First-principles data

* YPt4Sn12 (#204): r2SCAN imaginary part of the interband dielectric function at 0.5 eV 106, imaginary part of the interband dielectric function at 0.75 eV 67, imaginary part of the interband dielectric function at 1 eV 49, imaginary part of the interband dielectric function at 1.25 eV 33, imaginary part of the interband dielectric function at 1.5 eV 27, imaginary part of the interband dielectric function at 2 eV 24
* Pd2Ag2Ga7 (#12): r2SCAN imaginary part of the interband dielectric function at 0.5 eV 100, imaginary part of the interband dielectric function at 0.75 eV 81, imaginary part of the interband dielectric function at 1 eV 60, imaginary part of the interband dielectric function at 1.25 eV 50, imaginary part of the interband dielectric function at 1.5 eV 41, imaginary part of the interband dielectric function at 2 eV 29
* Ca2Ni3AuGe4 (P-4m2): r2SCAN imaginary part of the interband dielectric function at 3 eV 7.1, imaginary part of the interband dielectric function at 5 eV 7.5
* Y3S4 (#139): r2SCAN imaginary part of the interband dielectric function at 0.5 eV 1.1, imaginary part of the interband dielectric function at 0.75 eV 0.33, imaginary part of the interband dielectric function at 1 eV 0.12, imaginary part of the interband dielectric function at 1.25 eV 0.05, imaginary part of the interband dielectric function at 1.5 eV 0.04, imaginary part of the interband dielectric function at 2 eV 0.82
* MgRhSb (#216): r2SCAN imaginary part of the interband dielectric function at 0.5 eV 46, imaginary part of the interband dielectric function at 0.75 eV 18, imaginary part of the interband dielectric function at 1 eV 7.4, imaginary part of the interband dielectric function at 1.25 eV 4.5, imaginary part of the interband dielectric function at 1.5 eV 3.3, imaginary part of the interband dielectric function at 2 eV 7.5
* Sr2Ni4Sn3Ge (P-4m2): r2SCAN imaginary part of the interband dielectric function at 0.5 eV 91, imaginary part of the interband dielectric function at 0.75 eV 51, imaginary part of the interband dielectric function at 1 eV 30, imaginary part of the interband dielectric function at 1.25 eV 23, imaginary part of the interband dielectric function at 1.5 eV 13, imaginary part of the interband dielectric function at 2 eV 9.0
* Y2Mg2Cu15 (#166): r2SCAN imaginary part of the interband dielectric function at 3 eV 7.8, imaginary part of the interband dielectric function at 5 eV 5.3
* Pr3Pt4 (#148): r2SCAN imaginary part of the interband dielectric function at 3 eV 16, imaginary part of the interband dielectric function at 5 eV 8.1
* YIrSn2 (#63): r2SCAN imaginary part of the interband dielectric function at 3 eV 14, imaginary part of the interband dielectric function at 5 eV 11
* Ca6Ag2Al (#69): r2SCAN imaginary part of the interband dielectric function at 0.5 eV 126, imaginary part of the interband dielectric function at 0.75 eV 39, imaginary part of the interband dielectric function at 1 eV 19, imaginary part of the interband dielectric function at 1.25 eV 16, imaginary part of the interband dielectric function at 1.5 eV 17, imaginary part of the interband dielectric function at 2 eV 5.3
* Chevrel-phase PrMo6S8: r2SCAN imaginary part of the interband dielectric function at 3 eV 14, imaginary part of the interband dielectric function at 5 eV 11
* La2Ru2Al (Immm): r2SCAN imaginary part of the interband dielectric function at 0.5 eV 35, imaginary part of the interband dielectric function at 0.75 eV 42, imaginary part of the interband dielectric function at 1 eV 31, imaginary part of the interband dielectric function at 1.25 eV 30, imaginary part of the interband dielectric function at 1.5 eV 23, imaginary part of the interband dielectric function at 2 eV 21
* Ti3Al5 (#123): r2SCAN imaginary part of the interband dielectric function at 3 eV 14, imaginary part of the interband dielectric function at 5 eV 14
* Sc2Ni3Al5 (Cmc21): r2SCAN imaginary part of the interband dielectric function at 0.5 eV 88, imaginary part of the interband dielectric function at 0.75 eV 52, imaginary part of the interband dielectric function at 1 eV 36, imaginary part of the interband dielectric function at 1.25 eV 24, imaginary part of the interband dielectric function at 1.5 eV 22, imaginary part of the interband dielectric function at 2 eV 20
* Ti2CuAl (P4/mmm): r2SCAN imaginary part of the interband dielectric function at 3 eV 12, imaginary part of the interband dielectric function at 5 eV 7.4
* NiMn2Se4 (#227): r2SCAN imaginary part of the interband dielectric function at 0.5 eV 47, imaginary part of the interband dielectric function at 0.75 eV 30, imaginary part of the interband dielectric function at 1 eV 17, imaginary part of the interband dielectric function at 1.25 eV 10, imaginary part of the interband dielectric function at 1.5 eV 8.5, imaginary part of the interband dielectric function at 2 eV 8.7
* Y2ScRu2 (Immm): r2SCAN imaginary part of the interband dielectric function at 3 eV 17, imaginary part of the interband dielectric function at 5 eV 6.5
* Y3AlC (#221): r2SCAN imaginary part of the interband dielectric function at 3 eV 13, imaginary part of the interband dielectric function at 5 eV 5.5
* Ba2BiZnO6 (#225): r2SCAN imaginary part of the interband dielectric function at 3 eV 1.9, imaginary part of the interband dielectric function at 5 eV 1.3
* TiVB3 (#63): r2SCAN imaginary part of the interband dielectric function at 3 eV 17, imaginary part of the interband dielectric function at 5 eV 9.7
* YPdIn5 (#123): r2SCAN imaginary part of the interband dielectric function at 0.5 eV 42, imaginary part of the interband dielectric function at 0.75 eV 32, imaginary part of the interband dielectric function at 1 eV 31, imaginary part of the interband dielectric function at 1.25 eV 30, imaginary part of the interband dielectric function at 1.5 eV 30, imaginary part of the interband dielectric function at 2 eV 28
* LaPt3As (#107): r2SCAN imaginary part of the interband dielectric function at 3 eV 14, imaginary part of the interband dielectric function at 5 eV 8.6
* Zr2Rh (Cmcm): r2SCAN imaginary part of the interband dielectric function at 3 eV 15, imaginary part of the interband dielectric function at 5 eV 11
* SrRu2Si2 (#139): r2SCAN imaginary part of the interband dielectric function at 3 eV 9.9, imaginary part of the interband dielectric function at 5 eV 8.0
* Hf5In3 (#123): r2SCAN imaginary part of the interband dielectric function at 3 eV 18, imaginary part of the interband dielectric function at 5 eV 12
* Hf2Fe2Al (#65): r2SCAN imaginary part of the interband dielectric function at 0.5 eV 45, imaginary part of the interband dielectric function at 0.75 eV 37, imaginary part of the interband dielectric function at 1 eV 32, imaginary part of the interband dielectric function at 1.25 eV 29, imaginary part of the interband dielectric function at 1.5 eV 27, imaginary part of the interband dielectric function at 2 eV 25
* In3SbS2 (#31): r²SCAN+rVV10 imaginary part of the interband dielectric function at 3 eV 13, imaginary part of the interband dielectric function at 5 eV 7.0
* La2C (Cmce): r²SCAN+rVV10 imaginary part of the interband dielectric function at 3 eV 13, imaginary part of the interband dielectric function at 5 eV 4.6
* Pd5PtAs (#123): r2SCAN imaginary part of the interband dielectric function at 0.5 eV 90, imaginary part of the interband dielectric function at 0.75 eV 61, imaginary part of the interband dielectric function at 1 eV 41, imaginary part of the interband dielectric function at 1.25 eV 27, imaginary part of the interband dielectric function at 1.5 eV 23, imaginary part of the interband dielectric function at 2 eV 18
* Ca2YPt2 (P4/mbm): r2SCAN imaginary part of the interband dielectric function at 0.5 eV 46, imaginary part of the interband dielectric function at 0.75 eV 31, imaginary part of the interband dielectric function at 1 eV 18, imaginary part of the interband dielectric function at 1.25 eV 26, imaginary part of the interband dielectric function at 1.5 eV 26, imaginary part of the interband dielectric function at 2 eV 16
* Cs3AgSn2Cl9 (#164): r²SCAN+rVV10 imaginary part of the interband dielectric function at 3 eV 1.4, imaginary part of the interband dielectric function at 5 eV 2.1
* Ba2Mg (P4/mmm): r2SCAN imaginary part of the interband dielectric function at 0.5 eV 54, imaginary part of the interband dielectric function at 0.75 eV 31, imaginary part of the interband dielectric function at 1 eV 26, imaginary part of the interband dielectric function at 1.25 eV 15, imaginary part of the interband dielectric function at 1.5 eV 11, imaginary part of the interband dielectric function at 2 eV 9.8